GeSe (Cmcm), on the lattice of GeTe | vdW-DF-C09 (remark: doubtful: it relaxed to a cell whose proportions differ from the given one's by over 8%) | average DOS within approximately ±0.2 eV of the Fermi level 0.169 states/eV per atom | average band velocity magnitude at EF 4.242 10⁵ m/s
Hf₂CN (Pmmn, No. 59) | LDA | average DOS within approximately ±0.2 eV of the Fermi level 0.188 states/eV per atom
cubic rhenium trioxide | WC | average DOS within approximately ±0.2 eV of the Fermi level 0.212 states/eV per atom | average band velocity magnitude at EF 8.962 10⁵ m/s
hafnium tin nitride Hf₂SnN (P6₃/mmc, No. 194), fixed Hf₂GeN cell | LDA (VWN) | average DOS within approximately ±0.2 eV of the Fermi level 0.395 states/eV per atom
In-Au-Bi compound InAu₂Bi (Pm, No. 6), at 8 GPa | r2SCAN | average DOS within approximately ±0.2 eV of the Fermi level 0.358 states/eV per atom | average band velocity magnitude at EF 10.31 10⁵ m/s
strontium ruthenium rhodium silicide SrRuRhSi₂ (I4̄m2, No. 119) | HSE06 | average DOS within approximately ±0.2 eV of the Fermi level 0.345 states/eV per atom
Mg-Y-Cu compound MgYCu₂ (Fm3̄m, No. 225), fixed MgYAu₂ cell | LDA | average DOS within approximately ±0.2 eV of the Fermi level 0.868 states/eV per atom | average band velocity magnitude at EF 4.307 10⁵ m/s
ZnSbP (P3m1, No. 156) | LDA | average DOS within approximately ±0.2 eV of the Fermi level 0.376 states/eV per atom | average band velocity magnitude at EF 8.171 10⁵ m/s